According to ωB97M-V/SMD//B3LYP-D4, the first transition state in the aqueous cleavage of the Ge-S bond of Ge(OH)3-SGeH3 (a cluster model of sulfur-passivated germanium) by F⁻ (3 further explicit waters, etchant at 1 mol/L, associative path; at this point: Ge-F forms) has a Ge-S WBO (bond to leaving group) of 0.93, a net atomic charge of the germanium centre from intrinsic atomic orbitals of 1.50 e, a charge of the departing S atom in the intrinsic atomic orbital basis of -0.47 e and a Ge-F Wiberg bond order (forming bond) of 0.14.
At the rev-vdW-DF2 level, solid W(C5H5)(CF3)(CO)3 (CF3 has SMILES F[C-](F)F) (molecular crystal, space group P1, 1 formula unit per primitive cell, hypothetical packing copied from the Mo analogue) (remark: this method missed its lab check on differences between like compounds) shows a zero-point energy change on sublimation of -2.4 kJ/mol.
At the rev-vdW-DF2 level, the NH₃ adsorbate on the Si termination of HfSi(210) (axis convention b < c < a) shows a shortest N–Hf bond length between adsorbate and surface of 2.37 Å and a N-H bond length of the adsorbed species of 1.02 Å.
According to RPBE//rev-vdW-DF2, the reaction cyclo[C(CH2CH3)CH2CH2CHCH]* → EtCpH* + H* on Ru(10-11) (EtCpH: 1-ethylcyclopentadiene) (remark: not checked against measurements) has a reaction energy at infinite separation of the adsorbed species of -0.27 eV.
At the r2SCAN+rVV10 level, In-substituted wurtzite Al₀.₆₇Sc₀.₃₃N (16.7% cation-site substitution) (zero stress, one Al₂₄Sc₁₆In₈N₄₈ SQS supercell, coherent switching path through the planar layered-hexagonal structure) (remark: this method missed its lab check; real films switch at far lower fields) shows a forward intrinsic coercive field (maximum-slope estimate from the switching path) of 15.4 MV/cm and a backward intrinsic coercive field (maximum-slope estimate from the switching path) of 15.7 MV/cm.
At the HSE06 level, O on N's site in h-BN (P63/mmc) (at the measured lattice, charge 0, spin 1/2, about Cs symmetry) shows a total spin population on the B atoms of 0.81 electrons, a total spin population on the N atoms of 0.13 electrons and a total spin population on the O atoms of 0.06 electrons.
According to PBE0-D3(BJ)//ωB97X-D3(BJ), the gas-phase dissociative electron attachment e⁻ + WO2(OMe) → WO2 + OCH3⁻ (remark: not checked against measurements) has an Eth (thermochemical, 0 K) of 3.43 eV.
According to r2SCAN+rVV10, polar orthorhombic (Pca21) Hf0.5Zr0.5O2 with S on 6.25% of the anion sites (stress-free, one quasi-random Hf16Zr16O60S4 cell) (remark: not checked against measurements) has an a of 5.326 Å, a unit-cell dimension along the b axis of 5.085 Å and a unit-cell parameter c of 5.106 Å.